DFT results

TiHf2S3Se3 (space group P3m1), +2.4% (0001) biaxial strain | PET-OMAD-S+D3(BJ) (machine-learned potential) | strain energy per atom 10.04 meV per atom | average of the two in-plane principal stresses (tension taken as positive) 3.155 GPa